Simulation summary

With optB88-vdW//r²SCAN+rVV10, we obtain for the reaction [C2H4O]H* + MoCl5 → [C2H4O]MoCl4* + HCl at a full inhibitor layer of ethanol (bound by EtOH → C2H5O* + ½ H2; 4.2 per nm²) on bare Pt(111) surface (supercell area of 1.67 nm²) (remark: not checked against measurements; the reference layer relaxed to a lower form) a transition-state energy (relative to the separated reactants) of 0.05 eV, an activation barrier (from the adsorbed state) of 0.97 eV and a reaction energy (from the separated reactants to the separated products) of -0.14 eV. Calculations on the reaction SiH4(g) + H* → SiH3* + H2(g) (exchange with a surface group; the molecule's H atom bonds to the surface group's H atom, and the rest of the molecule stays on the surface) at a surface N adatom on H-covered AlN(0001)-2×2 with N adatoms (1.00 nm² cell) with r²SCAN+rVV10 yield a Bader charge of the reacting N atom at the transition state of -2.26 e and a Bader charge of the reacting Si atom at the transition state of 2.75 e.